W2MoN3 (space group R32, #155) by HSE06 hybrid DFT => second-order elastic constant C33 785.6 GPa, second-order elastic constant C44 138.4 GPa, ν (Hill average) 0.298, longitudinal sound velocity vl (polycrystalline) 6.917 km/s, polycrystalline transverse sound velocity 3.709 km/s, elastic-constant Debye temperature TD 573.0 K
Ga2VNb3C2 (space group P3m1, #156) by DFT (PBEsol) => second-order elastic constant C33 298.9 GPa, second-order elastic constant C44 143.3 GPa, ν (Hill average) 0.243, longitudinal sound velocity vl (polycrystalline) 6.803 km/s, polycrystalline transverse sound velocity 3.962 km/s, elastic-constant Debye temperature TD 548.8 K